With r2SCAN+rVV10, we obtain for H2 adsorbed on methylated amorphous SiO2 (a model of SiOCH), with 2.8 Si-CH3 and 1.4 OH per nm², carrying the product of C-H* + RuO4 → C-(RuO4·H)* (1.45 nm² supercell) (remark: one patch of a glass that a learned potential made; the slab may have a lower form) a change in the surface-normal dipole moment per cell on adsorption, positive if its positive end is on the vacuum side of -0.01 e Å, a vibrational zero-point term in the adsorption energy of 0.06 eV and a harmonic-limit adsorption entropy at 250 °C, 1 bar of -80 J/(mol K).
With transition-state theory on r2SCAN+rVV10, we obtain for the reaction Si-CH3 + NH3 → Si-NH2 + CH4 of one molecule with one Si-CH3 bond in hydrogenated a-SiC containing 42 atom % H (Si40C44H60 supercell) (at one 1.86 Å bond picked for a low product, with the attacked Si bonded to 4 C, and the leaving C to 3 H and 1 Si at angles of 107°, 113° and 114° to the bond) (remark: not checked against measurements; the glass is a bond-switching model; no tunnelling or back reaction) a log₁₀(k_0/s⁻¹) at 25 °C, with the zero-point term absorbed into the prefactor k_0 of 13.7, a common logarithm of the rate constant in s⁻¹ at T = 400 °C, given a molecule neighboring the bond of -6.3, a log10 of the rate in s⁻¹, normalized per bond, at the equilibrium gas loading for 1 bar and 400 °C of -17.6, a log₁₀(k_0/s⁻¹) at 400 °C, with the zero-point term absorbed into the prefactor k_0 of 12.8, a common logarithm of the rate constant in s⁻¹ at T = 900 °C, given a molecule neighboring the bond of 1.6 and a log10 of the rate in s⁻¹, normalized per bond, at the equilibrium gas loading for 1 bar and 900 °C of -8.0.